Calculated properties

At the r2SCAN+SOC level, MoRuVW(110) in #216 (4.3 Å thin film) shows a calculated energy band gap of 0.00 eV.
At the r2SCAN meta-GGA level, CuSe3TlZr in #63 shows a calculated energy band gap of 0.54 eV.
According to HSE06 hybrid DFT, AgBaMg(001) in #62 (13.5 Å thin film) has a calculated energy band gap of 0.00 eV.
According to HSE06 hybrid DFT, Nb3P8Ta in #1 has a calculated energy band gap of 0.00 eV.